{"compound": "AlCu5 (10-10)", "space_group": "P-62m", "system": "t_film = 7.6 Å", "method": "HSE06", "remark": "doubtful: it includes the strain energy of another functional's geometry", "specific surface energy [J/m^2]": 1.56}
{"compound": "Pt5Se6Te4", "space_group": "P-1", "system": "neutral platinum-site vacancy (V_Pt) (next to 6 Te), pure-element reservoirs, 30-atom supercell", "method": "rVV10", "formation energy E_f [eV]": 1.97}
{"compound": "OsTlO3", "space_group": "R-3", "system": "neutral O vacancy, 40-atom cell, from the pure elements", "method": "MACE-MPA-0 (machine-learned potential)", "formation energy E_f [eV]": 2.85}
{"compound": "V6PdPtSi2Ge2", "space_group": "Pm", "method": "PET-OMat-S (machine-learned potential)", "B0 [GPa]": 168}
{"compound": "AlCaAsO", "space_group": "P63mc", "method": "HISS", "calculated band gap [eV]": 3.20}
{"compound": "BiAlPt2ZrHf", "space_group": "I-4", "method": "r²SCAN", "formation energy [eV per atom]": -1.01}
{"compound": "TiAl3-type Pt3V", "experimental value": "Pt3V (phase not stated): ordered moment = 1 μB (for V, 1.7 K, atomically ordered)", "method": "r²SCAN", "DOS near EF (about ±0.4 eV) [states/eV per atom]": 0.837, "spin polarisation near the Fermi level [%]": 36.99, "largest local spin magnetic moment μ_spin [μB]": 1.338}
{"compound": "In5NiPd4 (110)", "space_group": "P4/mmm", "system": "t_film = 4.5 Å", "method": "r2SCAN+rVV10", "DOS near EF (about ±0.2 eV) [states/eV per atom]": 0.490}
{"compound": "NbTaAg6Te8", "space_group": "P-4m2", "system": "nickel replacing silver (Ni_Ag) (site 1 of 3), 1 out of 12", "method": "r²SCAN", "cell parameter a [Å]": 9.073, "lattice constant c [Å]": 6.296, "avg. dopant–NN distance (4 neighbors) [Å]": 2.518, "relative change in volume per atom [%]": -2.495}
{"compound": "SnSrP2O8", "space_group": "P-3", "system": "neutral copper at an interstitial site (Cu_i), pure-element reservoirs, 36-atom supercell", "method": "r²SCAN", "formation energy E_f [eV]": 3.59}
{"compound": "Au2SnBi", "space_group": "Pmmn", "system": "(100) surface, 4.4 Å film", "method": "r2SCAN+SOC", "electron work function [eV]": 4.23}
{"compound": "In2Pt", "system": "(101) thin film, roughly 11 Å in thickness, outermost In sites occupied by Cd", "method": "PBEsol", "average nearest-neighbor distance [Å]": 2.737, "thickness excluding van der Waals radii [Å]": 9.101, "nearest-neighbour separation between a substitutional atom and the host film [Å]": 2.708}
{"compound": "OsOF3", "space_group": "Cmcm", "method": "HSE06+D3(BJ)", "remark": "doubtful", "DOS near EF (about ±0.2 eV) [states/eV per atom]": 0.115}
{"compound": "Pt2BaP2", "space_group": "I4/mmm", "system": "neutral phosphorus interstitial (P_i), periodic cell with 25 atoms", "method": "PBEsol", "DOS near EF (about ±0.4 eV) [states/eV per atom]": 0.408}
{"compound": "PtY6Te3S2", "space_group": "C2/m", "system": "bromine replacing sulfur (Br_S), 1 out of 8", "method": "r²SCAN", "cell parameter a [Å]": 7.238, "lattice constant b [Å]": 12.52, "lattice constant c [Å]": 7.413, "avg. dopant–NN distance (6 neighbors) [Å]": 3.038, "relative change in volume per atom [%]": 0.985}
{"compound": "aluminum (Al)", "space_group": "I4/mmm", "system": "substitutional ruthenium dopant (Ru_Al), dopant: Ru, 3.12%", "method": "HISS", "DOS near EF (about ±0.4 eV) [states/eV per atom]": 0.311}
{"compound": "Pt4RhV5", "space_group": "P4/mmm", "method": "PBEsol", "wavenumber of the lowest-lying optical phonon at the Brillouin zone centre (negative if imaginary) [cm⁻¹]": 53.60}
{"compound": "MgCa5S6", "space_group": "C2/m", "method": "HSE06", "cell parameter a [Å]": 6.885, "lattice constant b [Å]": 11.93, "lattice constant c [Å]": 6.882, "mass density [g/cm3]": 2.599, "average nearest-neighbor distance [Å]": 2.756, "conventional unit cell angle β [degrees]": 109.5}
{"compound": "Al2NiRh (110)", "space_group": "Fm-3m", "system": "t_film = 12.4 Å", "method": "HSE03+SOC", "electron work function [eV]": 4.90}
{"compound": "Li8Rh4AlGa3", "space_group": "P-43m", "system": "Cd substituting for Ga, 1 in 6", "method": "optB88-vdW", "remark": "doubtful: it includes the strain energy of another functional's geometry", "substitution energy [eV]": 1.00}
{"compound": "CuAg2Co (11-20)", "space_group": "R3m", "system": "t_film = 6.8 Å", "method": "PET-OMat-S (machine-learned potential)", "specific surface energy [J/m^2]": 1.00}
{"compound": "Nb5Se4", "space_group": "I4/m", "system": "lead replacing niobium (Pb_Nb) (7-fold site), 1 out of 15", "method": "SG4", "DOS near EF (about ±0.4 eV) [states/eV per atom]": 0.528}
{"compound": "FrNa2SbS4", "space_group": "I-42m", "system": "(100) surface, 11.0 Å film", "method": "r2SCAN+rVV10", "VBM depth below vacuum [eV]": 6.04}
{"compound": "Ba5Bi2O2", "space_group": "C2/m", "system": "(010) surface, 5.5 Å film", "method": "r2SCAN+D3(BJ)-ATM", "specific surface energy [J/m^2]": 0.49}